Within r2SCAN+D3(BJ), hexagonal NiO2 (space group P63mc) (remark: doubtful) is found to have a c lattice constant of 8.785 angstrom.